DFT results

[r2SCAN+rVV10 with HSE06 band edges] AlInN₂(010) [wurtzite (10-10)] on BaSe(100): valence band offset E_v(AlInN₂) − E_v(BaSe) = -0.44 eV, conduction band offset E_c(AlInN₂) − E_c(BaSe) = -0.59 eV
[r2SCAN+rVV10] WTe₂/Mo₀.₅W₀.₅Te₂ vdW heterojunction: E_b = 17.21 meV Å⁻², interlayer distance d = 3.907 Å, potential step due to the interface dipole = -0.035 eV